With PET-OMAD-S (machine-learned potential), we obtain for ordered Zr0.5Ti0.5TaN2 in #25 (+2% isotropic strain within the (001) plane) a mean atomic volume of 10.8 A^3/atom. With PBEsol, we obtain for BaPt2Ge in P63/mmc a mean atomic volume of 23.0 A^3/atom. With vdW-DF3-opt2, we obtain for Sr6Ca6SnSi5 in P-6 (+1.5% biaxial strain in the (0001) plane) a strain energy per atom of 3.099 meV atom⁻¹ and an average in-plane stress (tensile positive) of 1.083 GPa. With PBEsol, we obtain for Cu4Sn in R-3m a lattice parameter a of 2.869 Å, a unit cell dimension c of 30.17 Å, a ρ_calc of 8.639 g/cc and a mean nearest-neighbour distance of 2.545 Å. With HSE06, we obtain for Cd1 Pb2 S2 Se2 Sn1 in #6 (+1.6% isotropic strain within the (100) plane) a calculated E_gap of 0.26 eV. Calculations on LaInCu2Te4 in P2/m with HSE06 yield an optical absorption threshold at 10 per micron of 1.611 eV, an optical reflectance for 589 nm light of 35.86 %, a 589 nm refractive index of 3.773, an Im(ñ) at 589 nm of 0.866, a 193 nm refractive index of 1.535 and an Im(ñ) at 193 nm of 2.056. Calculations on Ba1 Fe2 La1 O6 in #123 with PET-OMat-S (machine-learned potential) yield a c44 of 94.02 GPa, a νH of 0.264, a longitudinal acoustic velocity (polycrystalline average) of 6.249 km s⁻¹, a polycrystalline shear wave velocity of 3.541 km s⁻¹ and a θD from the mean sound velocity of 504.2 K. With PBEsol, we obtain for Co2 Ta1 in #227 (-1.5% isotropic strain within the (001) plane) a density of states N(E) averaged over approximately EF ± 0.2 eV of 1.395 states/eV per atom, a spin polarisation near the Fermi level of -14.77 %, a largest atomic spin magnetic moment of 0.286 μ_B, a strain energy per atom of 8.014 meV atom⁻¹ and an average in-plane stress (tensile positive) of -7.061 GPa. Calculations on ordered InTe0.5Se0.5 in #187 with vdW-DF2 yield a formation energy per atom of -0.42 eV per atom. With r2SCAN, we obtain for ordered Si1.5Ge0.5C in #8 a density of states N(E) averaged over approximately EF ± 0.4 eV of 0.127 states/eV per atom. With MS-PBEl, we obtain for ordered LaTa0.5Nb0.5O4 in #2 (remark: doubtful: it includes the strain energy of another functional's geometry) a formation energy per atom of -3.17 eV per atom. Calculations on Cd1 Cs1 Mg3 Sb3 in #25 with PBEsol yield a mean atomic volume of 31.2 A^3/atom. Calculations on B1 Ga1 Zr4 in #124 with PET-OMat-S (machine-learned potential) yield a mean atomic volume of 18.5 A^3/atom. With PBEsol, we obtain for ordered Mo0.5W2.5Ir2Ni in #8 (-2.4% isotropic strain within the (001) plane) a mean atomic volume of 13.9 A^3/atom. With PBEsol, we obtain for Fe1 Ni3 V2 in #123 (remark: without LO-TO splitting) a highest Γ-point phonon frequency of 292 cm^-1. Calculations on C6H14O5 in C2 (at 3 GPa) with r2SCAN+D3(BJ) (remark: doubtful) yield an electron band mass of 3.23 m0. Calculations on C1 O1 Te1 in #160 with optB88-vdW (remark: without LO-TO splitting) yield a highest Γ-point phonon frequency of 1867 cm^-1. With SevenNet-0 (machine-learned potential), we obtain for Al2 B2 Mn1 in #127 a Voigt–Reuss–Hill shear modulus of 73.86 GPa, a VRH-averaged elastic modulus E of 197.5 GPa, a c11 of 352.4 GPa, a c12 of 201.7 GPa, a c13 of 105.1 GPa and a c33 of 312.4 GPa. With PBEsol, we obtain for Fe7 Ni3 in #12 a density of states N(E) averaged over approximately EF ± 0.2 eV of 1.201 states/eV per atom, a spin polarisation near the Fermi level of -7.11 %, a Voigt–Reuss–Hill shear modulus of 65.79 GPa, a VRH-averaged elastic modulus E of 168.3 GPa, a largest atomic spin magnetic moment of 2.327 μ_B and a νH of 0.279. Calculations on TiVGe4 in F222 with PBEsol yield a calculated E_gap of 0.00 eV. Calculations on Ir1 Ni3 Si4 Zr2 in #115 with r2SCAN yield a formation energy per atom of -0.89 eV per atom. Calculations on Ge4 Ni1 in #152 with HSE06 yield a mean atomic volume of 16.5 A^3/atom. With evGW0@PBEsol, we obtain for Ca3 Mg1 S4 in #65 an optical absorption threshold at 10 per micron of 5.463 eV, an optical reflectance for 589 nm light of 12.93 %, a 589 nm refractive index of 2.123, an Im(ñ) at 589 nm of 0.000, a 193 nm refractive index of 3.064 and an Im(ñ) at 193 nm of 0.986. With optB88-vdW, we obtain for Ta3Mo5 in Imm2 (at 8 GPa) a density of states N(E) averaged over approximately EF ± 0.2 eV of 0.484 states/eV per atom.